Calculated properties

TaCu<sub>2</sub>Au<sub>3</sub> in P4/mmm by DFT (r2SCAN) → shear modulus μ 43.6 GPa, elastic modulus (E) 121 GPa, Poisson's ratio 0.38, calculated density 16.1 g/cm3, incompressibility K 172 GPa, universal anisotropy index A^U 3.5
Ba<sub>4</sub>PtF in Cmcm by DFT (r2SCAN) → shear modulus μ 8.3 GPa, elastic modulus (E) 21.5 GPa, Poisson's ratio 0.30, calculated density 4.68 g/cm3, incompressibility K 17.5 GPa, universal anisotropy index A^U 0.94
CaMgB14 in Imma by DFT (r2SCAN) → shear modulus μ 211 GPa, elastic modulus (E) 461 GPa, Poisson's ratio 0.09, calculated density 2.75 g/cm3, incompressibility K 188 GPa, universal anisotropy index A^U 0.05
CoTaO4 in P2/c by r²SCAN+U → shear modulus μ 105 GPa, elastic modulus (E) 275 GPa, Poisson's ratio 0.31, calculated density 8.37 g/cm3, incompressibility K 230 GPa, universal anisotropy index A^U 0.51